Computed values

pristine molybdenum (110) surface, one impact of a neutral 25 eV He atom, normal incidence, aimed 0.1 Å from the topmost Mo atom, impact parameters 0.10 Å to top-layer Mo and 1.47 Å to Mo lying 2.1 Å below the top, slab temperature 0 K / r2SCAN molecular dynamics (remark: one trajectory, not a mean) / maximum depth d$_{max}$ of He below the topmost host atom (negative above it): -0.94 angstrom / minimum over time of the distance from the projectile to the nearest Mo atom: 0.96 angstrom / max. recoil energy (target Mo atoms): 3.53 eV